formula; symmetry; system; theory; computed lowest direct band-gap energy E_dir [eV]; lab value
Ba2ScO3Cl; P4/nmm, #129; -; HSE; 5.222; -
Ba2IrH5; I4mm; -; GGA-PBEsol; 0.377; -
TlInSe2 (thallium indium selenide); R3m, #160; -; HSE; 1.175; TlInSe2 (TlSe type, I4/mcm): smallest direct gap = 1.36 eV (single crystal, forbidden direct transition, extrapolated to zero pressure, optical absorption)
Ga3PAsSb; Cm, #8; -; r²SCAN; 0.794; -
KHS; I4/m; -; SCAN0; 5.528; -
Li2SiO3 (dilithium metasilicate); Cmc21, #36; -; HSE; 7.534; -
In2Ga3BP6; Pmm2, #25; cell parameters taken from In2Ga3BAs6; HSE; 1.111; -
ordered AlP0.6As0.4; R3m, #160; under biaxial strain of -2.4% in the (0001) plane; GGA-PBEsol; 2.079; -